MoWTe4 [P2_1/m], +4.5% uniaxial deformation along [100]
functional: PBE+D3(BJ)
DOS within ~0.4 eV of EF: 0.387 states/eV per atom
strain energy per atom: 19.45 meV/atom
stress along the uniaxial loading direction (positive for tension): 5.504 GPa

MoW3Si8 [C2/m], pressure: 4 GPa
functional: SCAN
DOS within ~0.4 eV of EF: 0.090 states/eV per atom